{"compound": "Al3B4N7", "space_group": "Cm, #8", "system": "under 2 GPa", "method": "LAK", "theoretical smallest valence-to-conduction band gap at the same k-point [eV]": 4.079}
{"compound": "GeSi5C6", "space_group": "P3m1, #156", "system": "keeping the PbSi5C6 lattice", "method": "GFN1-xTB (tight binding)", "average electron effective mass [m_0]": 0.69}
{"compound": "MgAgAs-type hafnium nickel stannide", "method": "GGA-PBE", "orientationally averaged effective hole mass (harmonic average) [m_0]": 0.551}
{"compound": "Zn2HgS3", "space_group": "P3m1, #156", "method": "PET-MAD-S 1.6 (machine-learned potential)", "Hill shear modulus [GPa]": 23.89, "aggregate Young's modulus Y (VRH) [GPa]": 64.07, "C11 [GPa]": 96.16, "C12 [GPa]": 50.28, "C13 [GPa]": 45.38, "C33 [GPa]": 134.1}